First-principles data

bcc Mo, Mo-vacancy-assisted migration of Mo-site Mn, path: the lowest for long-range travel / PBEsol / migration barrier 1.14 eV
single Ru adatom at a B step (with a triangular microfacet) of Ru(0001), with Bi in every third edge site / PBEsol (remark: the adatom is metastable, as it's lower once it enters or rearranges the surface; functionals disagree on its spin; the added element's arrangement is assumed) / energy at the step's foot relative to the terrace -0.657 eV
silicon adatom on graphene / rev-vdW-DF2 (remark: the same calculation in r2SCAN+rVV10 missed its lab check on barriers) / hopping diffusion barrier in the easiest direction 0.065 eV
the reaction Co(Me-amd)2* + H* → Co(Me-amd)* + HMe-amd* on Co/Si-terminated CoSi(100), HMe-amd: N,N'-dimethylacetamidine, Me-amd: N,N'-dimethylacetamidinate / rev-vdW-DF2 (remark: the barrier may be too low, as DFT didn't follow the whole path; the barrier may be far too high, as the path may not begin at the reactant's lowest pose) / Co-N distance in the transition state (breaking bond) 2.59 Å / N-H distance in the transition state (forming bond) 1.28 Å / magnitude of the transition state's imaginary frequency (rigid slab) 737 cm-1 / net Bader charge on the adsorbate in the transition state -0.88 e / zero-point correction to the forward barrier -0.01 eV
polar o-HfO2 with 12.5% of the cations replaced by La and 3.12% of the O sites left vacant as compensation, cell relaxed to zero stress, single Hf28La4O62 SQS, all units switched together through Pbcm, oxygen penetrating the cation planes / r2SCAN (remark: not checked against measurements; includes an atom's hop to another site) / switching barrier 188.6 meV per formula unit / energy of the reversed state relative to the start, with the dopants left in place 51.6 meV per formula unit / spontaneous polarization (half the charge switched along c) 74.9 μC/cm²
the gas-phase dissociative electron attachment e⁻ + Ni(acac)2 → Ni(acac)⁻ + acac, acac: acetylacetonato / r2SCAN-D4//ωB97X-D3(BJ) (remark: not checked against measurements; a ground state's spin is unsure) / thermochemical threshold energy at 0 K 3.60 eV
Hf(NH3)Cl2* → HfCl2* + NH3* on Hf/N-terminated HfN(100) / RPBE//rev-vdW-DF2 (remark: this method puts whole depositions too far uphill; the program warned about an electronic state) / reaction energy (each species adsorbed separately) 0.12 eV
the aqueous cleavage of the Si-O bond of Si(OSiH3)(OH)2-OH (a cluster model of SiO2) by F⁻, 3 further explicit waters, etchant at 1 mol/L, associative path / ωB97M-V/C-PCM//B3LYP-D4 (remark: this method missed its lab check) / Gibbs energy of the reactant complex relative to the separated reactants (25 °C) 0.9 kJ/mol / Gibbs energy of the first transition state relative to the separated reactants (Si-F forms, 25 °C) 41.4 kJ/mol / Gibbs energy of the intermediate relative to the separated reactants (adduct, 25 °C) 17.0 kJ/mol / Gibbs energy of the second transition state relative to the separated reactants (Si-O breaks and 2 H transfers, 25 °C) 66.7 kJ/mol / Gibbs energy of the product complex relative to the separated reactants (25 °C) 20.0 kJ/mol
tetragonal (P42/nmc) phase of Hf0.5Zr0.5O2 doped with Sc on 18.8% of cation sites, with 4.69% of the O sites vacant for charge compensation, fully relaxed, single Hf13Zr13Sc6O61 SQS / r2SCAN (remark: the same calculation in r2SCAN+rVV10 missed its lab check; the tetragonal cell is distorted, and is tetragonal only on average; nearer to cubic than to tetragonal) / mean static permittivity (at fixed strain) 32.4 / lowest principal static permittivity (at fixed strain) 26.5 / middle principal static permittivity (at fixed strain) 31.1 / highest principal static permittivity (at fixed strain) 39.5
gas-phase dissociative electron attachment e⁻ + C2F5COF → C2F5 + FCO⁻ (much stretched), parent molecule: pentafluoropropionyl fluoride / r2SCAN-D4//ωB97X-D3(BJ) (remark: not checked against measurements) / thermochemical threshold energy at 0 K 1.32 eV
a-InGaZnO4 (cooling rate 270 K/ps), O atom (neighbours Ga at 1.85 Å (which has 4 O), In at 2.06 Å (5 O), In at 2.14 Å (6 O)), undefected host, quenched structure no. 5 / LAK ΔSCF on r2SCAN geometries (remark: not checked against measurements; a learned potential made the glass) / core-level O 1s binding-energy shift (relative to its element's mean in the defect-free film) -0.01 eV
reaction MoCl2I(g) + e⁻ → MoClI⁺(g) + Cl⁻(g) + e⁻ / B2GP-PLYP-D3(BJ)//ωB97X-D3(BJ) (remark: not checked against measurements) / thermochemical threshold energy at 0 K 8.70 eV